Simulation summary

## amorphous InGaZnO4 generated with a cooling rate of 270 K/ps, Ga atom (bonded to 4 O; 3.28 Å from the defect) at an O vacancy holding one H (charge -1; as H on metal; the missing O was bonded to 1 In, 1 Ga and 2 Zn; nearest metals Ga at 1.9 Å, Zn at 2.4 Å, Zn at 2.5 Å, In at 2.9 Å and Ga at 3.4 Å)
LAK on r2SCAN geometries results
remark: such values missed their lab check; a learned potential made the glass; it may ionize in a larger cell; metals trap two of the electrons, and in HSE06 such forms are almost never as stable as charge +1
NQCC C_Q for Ga-71: -9.1 MHz